Q: What does GGA-PBEsol give for Mo2Al3 (space group I4/mmm) (at 3 GPa)?
A: The average volume per atom is 14.8 Å^3/atom.

Q: What does GGA-PBEsol give for La2NiCu (space group Amm2)?
A: The average volume per atom is 22.8 Å^3/atom.

Q: What does GGA-PBEsol give for CrRh2Pb (space group I4/mmm) (+1% biaxial strain in the (001) plane)?
A: The average volume per atom is 15.5 Å^3/atom.

Task: estimate the GGA-PBEsol result for Zr6FeNi (space group I4/mmm).
Answer: average volume per atom 18.8 Å^3/atom

Task: estimate the GGA-PBEsol result for CuNiAl12 (space group R-3) (-1.5% [11-20] uniaxial strain).
Answer: average volume per atom 15.0 Å^3/atom

Q: What does revTPSS give for Zr3Pt2Si4 (space group C2/m) (+1.5% (010) biaxial strain)?
A: The average volume per atom is 16.7 Å^3/atom.

Task: estimate the HSE result for La4BiAs2Te (space group P2/m).
Answer: average volume per atom 32.1 Å^3/atom

Q: What does HSE03 give for TiTa2W5 (space group Pm)?
A: The average volume per atom is 16.3 Å^3/atom.